Calculated properties

DFT (r2SCAN) predicts that cubic ordered Ba0.75Sr0.25HfO3 [Im-3m] (remark: without LO-TO splitting) has a maximum zone-center phonon frequency (no LO-TO splitting) of 800 cm-1.
hybrid DFT (HSE06) gives NaMoO2 [P-1] a calculated band gap of 1.84 eV.
DFT (PBEsol) predicts that ZrSiO [P4/nmm] has a shear modulus G of 120 GPa and a Young's modulus of 296 GPa.
r2SCAN+rVV10 predicts that cubic LuPtP [F-43m] has a crystallographic density Dx of 11.87 g/cm3, an energy relative to competing phases of 357 meV atom⁻¹, a cohesive energy of 5.82 eV per atom and a D(EF) of 0.03 per eV per atom.
r2SCAN+rVV10 gives hexagonal HfBeGe [P63/mmc] a cell volume per atom of 14.5 A^3/atom.
r2SCAN+rVV10 gives LiIn2GeSb [R3m] a cell volume per atom of 26.3 A^3/atom.
DFT (r2SCAN) gives KInSe2 [Pbca] a shear modulus G of 7 GPa and a Young's modulus of 19 GPa.
DFT (r2SCAN) predicts that Ca3Ga4O9 [Cmm2] has a calculated band gap of 3.37 eV.
DFT (r2SCAN) predicts that rhombohedral MgTa2B6 [R-3m] has a minimum over directions of the r2SCAN phonon-limited resistivity ρ at 300 K of 9.52 micro-ohm cm, a r2SCAN electrical resistivity anisotropy ratio (max/min) of 1.19, a Ziman resistivity ρe-ph at T = 77 K (r²SCAN) of 0.93 micro-ohm cm, a temperature coefficient of resistivity (TCR) due to electron-phonon scattering at 300 K, calculated with r2SCAN of 0.482 % per K, an electron transport lifetime τtr at 300 K (Drude model, r2SCAN) of 37.3 fs and a r2SCAN plasma frequency of 3.51 eV.
DFT (r2SCAN) predicts that tetragonal La3MgH4 [P4/mmm] has a crystallographic density Dx of 4.70 g/cm3, an energy relative to competing phases of 30 meV atom⁻¹, a cohesive energy of 3.41 eV per atom and a D(EF) of 0.58 per eV per atom.
isotropic Eliashberg theory in r2SCAN predicts that tetragonal YZr2N3 [P4/nmm] (spin-orbit: if heavy) has a superconducting transition temperature from isotropic Eliashberg theory of 11.5 K.
DFT (r2SCAN) predicts that Hf2Rh5PtB [I4mm] has a direction-averaged CLTE at 300 K (full QHA with r2SCAN) of 7.9 ×10⁻⁶ K⁻¹, a percentage of the positive CTE contribution offset by negative-Grüneisen modes at 300 K (r2SCAN) of 0.00 % and a thermal expansion mismatch (r2SCAN mean αL over 300–1000 K vs. 8 × 10⁻⁶/K) of 0.2 ×10⁻⁶ K⁻¹.
DFT (r2SCAN) gives Ga3Rh5O12 [R3] a cell volume per atom of 10.3 A^3/atom.
r2SCAN+rVV10 predicts that HgZn2 [Cmcm] has a cell volume per atom of 17.5 A^3/atom.
DFT (r2SCAN) gives tetragonal BeSiB2P4 [I-4] a crystallographic density Dx of 2.71 g/cm3, an energy relative to competing phases of 84 meV atom⁻¹ and a cohesive energy of 4.68 eV per atom.
r2SCAN+rVV10, from the Fermi surface gives orthorhombic Sc3Zr2 [Cmcm] a ⟨ωp⟩ of 2.52 eV.